Calculated properties

We ran r²SCAN on a neutral selenium vacancy defect in ZnSc2Se4 (No. 186) (Se-rich) and found that its E_form is 3.2 eV.